Simulation summary

## non-crystalline In-Ga oxide of metal composition In:Ga = 1:1, In atom (with a share of the trapped electrons; neighbours O at 2.05, 2.23, 2.31 and 2.41 Å; nearest metal In at 2.70 Å; 3.71 Å from the defect) at interstitial H (charge -1; as a hydroxyl; nearest metals Ga at 2.3 Å, Ga at 2.6 Å, In at 2.6 Å, In at 2.9 Å and Ga at 3.1 Å)
HSE06 ΔSCF on r2SCAN geometries results
remark: not checked against measurements; a learned potential made the glass; metals trap two of the electrons, and in HSE06 such forms are almost never as stable as charge +1; includes a lasting rearrangement of the glass; without the cell's charged background, about 0.2 eV higher per unit of positive charge
core-electron binding energy shift ΔCEBE of In 3d from the In mean in the defect-free film: -0.33 eV

## clean Si(001)-2×1, gain peak (mostly the Si-H stretch of SiH bonded to three Si) in the infrared difference spectrum (after less before, reacting groups only, field normal to the surface, 20 cm-1 line width) of the step NH3(g) → NH2* + H* (at the two atoms of one dimer (bare Si and bare Si)), 2.4 nm² cell
r2SCAN+rVV10 results
remark: not checked against measurements; the product may have lower forms
IR intensity gain per cell, expressed as a single line of equal peak height: 17 km/mol

## zinc-blende Si0.5Ge0.5, Co at the Si position, an ordered alloy, charge -2, spin 3/2, about Td symmetry, nucleus: Ge with 4 Si at 2.39 to 2.41 Å, 6.05 Å from the atom with the most spin, mean of 12 alike
r2SCAN on HSE06 geometries results
remark: the isotropic part lacks core polarization
isotropic ⁷³Ge hyperfine constant: -2.78 MHz
uniaxial part (A∥ − A_iso)/2 of the Ge-73 hyperfine tensor: -0.26 MHz

## non-crystalline In-Ga oxide of metal composition In:Ga = 2:1, O atom (neighbours Ga at 1.85 Å (which has 4 O), In at 2.08 Å (4 O), In at 2.16 Å (6 O)), defect-free, melt-quenched sample 6
LAK ΔSCF on r2SCAN geometries results
remark: not checked against measurements; a learned potential made the glass
core-electron binding energy shift ΔCEBE of O 1s from the O mean in the defect-free film: 0.24 eV

## the reaction Ni(tmeda)Cl* → Ni(tmeda)* + Cl* on Ni/Si-terminated NiSi(010) (axes b < a < c), tmeda: tetramethylethylenediamine
harmonic transition-state theory on r2SCAN+rVV10//rev-vdW-DF2 results
remark: the same calculation in rev-vdW-DF2 missed its lab check on barriers; only an estimate, as no saddle converged
log₁₀ of the forward rate constant k_f (s⁻¹) at 200 °C: 9.3
log₁₀ of the forward rate constant k_f (s⁻¹) at 300 °C: 9.9
log₁₀ of the forward rate constant k_f (s⁻¹) at 400 °C: 10.3
300 °C reverse rate constant per site at unit coverages, log10(k/s⁻¹): 2.8

## sapphire (aluminum(III) oxide), N at the O position neighboring Zn at the Al position, charge 0, spin 1, about C1 symmetry, nucleus: O with 4 Al at 1.85 to 2.01 Å, 2.63 Å from the atom with the most spin
PBEsol on HSE06 geometries results
isotropic part of the ¹⁷O hyperfine tensor: -3.60 MHz
¹⁷O anisotropic hfi parameter (A∥ − a)/2: -5.19 MHz
quadrupolar coupling constant χ of oxygen-17: 1.67 MHz
atomic spin population (Voronoi partitioning): 0.059 electrons

## cubic cobalt metal (Co) [No. 225], aluminum as a solute on the (111) face, unreconstructed stepped (332) surface, 11.3 Å wide terraces, close-packed B steps with triangular microfacets, one first-layer Co at the terrace center replaced by Al every 7.3 Å parallel to the step
PBEsol results
Al magnetic moment: 0.1 Bohr magnetons

## a-Si3N4 with 4.3 NH2/nm² and 4.3 NH/nm², etch step (*N)SiF3 + HF(g) + HF(g) → *NH + HF(g) + SiF4(g) (HF breaking the last Si-N back bond, with a second HF as the proton's relay; once the site has reacted with 2 HF), Si site, reactant r(Si-F) = 1.57, 1.58, 1.59 Å and r(Si-N) = 1.68 Å, rupture of the 1.68 Å bond, A_cell = 1.16 nm²
RPBE//r2SCAN+rVV10 results
remark: not checked against measurements; its edge-sharing tetrahedra may be unusually reactive; one patch of a glass that a learned potential made; one site of one small amorphous model; the by-product is still bonded; the reference surface relaxed to a lower form; the surface is metastable, as it has a lower form
E(adsorbed products) − E(separated reactants): -0.56 eV

## amorphous HfO2 with 6.7 OH per nm², then with OH replaced by Cl at 3.3 per nm², recoil ejection of HfCl from the surface, collective outward surface-normal recoil of 14.33 eV on HfCl with its co-shared ligands, 5 Hf-O, 1 Hf-Cl and 1 Cl-Hf substrate bonds, Hf 3.39 Å below the highest atom, 1.19 nm² cell, 0 K, one trajectory, ejecta = kicked atoms and ligands that came along, less those that separated
r2SCAN molecular dynamics results
remark: may be off, as the trajectory didn't conserve energy well; a learned potential made the glass
fragment rise at 178.3 fs: 3.50 Å
fragment rise at 232.09 fs: 4.00 Å
fragment rise at 352.27 fs: 4.50 Å
fragment rise at 460.23 fs: 5.00 Å
fragment rise at 549.28 fs: 5.50 Å

## aqueous-phase oxidation of Ge(OH)3-SiH3 (a cluster representing SiGe) at the Ge-Si bond by the ClO⁻ ion, microsolvated by 3 additional H2O, c(etchant) = 1 mol/L, oxidation in multiple steps
ωB97M-V/C-PCM//B3LYP-D4 results
remark: this method missed its lab check
Gibbs free energy of the reactant complex relative to the separated reactants at 25 °C: 17.6 kJ/mol
free energy of the Si–O bond-forming transition state TS1 relative to the isolated reactants at 25 °C: 21.5 kJ/mol
G(intermediate) − G(separated reactants) with the bond still intact at 25 °C: 14.8 kJ/mol
Gibbs energy of the second transition state relative to the separated reactants (Ge-O forms, Ge-Si breaks and O-Cl breaks, 25 °C): 21.6 kJ/mol
Gibbs free energy of the product complex relative to the separated reactants at 25 °C: -434.6 kJ/mol

## a Si dangling bond (backed by two Si and one O) near the interface of HfSiO4 on Si(001), 0.7 Å into the Si from interface 1, the upper (001) face of Si against HfSiO4, total charge 0, reaction: Si-H + H′2 → Si-H′ + HH′
r2SCAN+rVV10 results
remark: one path at one site in one model; the products have a lower arrangement; the same calculation in HSE06 missed its lab check
product-state energy referenced to the isolated neutral passivated defect and gaseous H2: 0.27 eV

## reaction RuCp2* → Ru(cyclo[CCHCHCHCH])(Cp)* + H* on Al-terminated RuAl(100) precovered with 22.3 Ru per nm², 1.61 nm² of surface per periodic cell
r2SCAN+rVV10//rev-vdW-DF2 results
remark: the same calculation in rev-vdW-DF2 missed its lab check on clean surfaces' barriers; may include the slab's own magnetism; an adsorbate's ring lies on the surface, and has nearly left its metal; it may split as it lands; the program warned about an electronic state; the search may have missed a lower arrangement of the layer
E_TS − E_IS, with the adsorbed reactant as initial state: 1.04 eV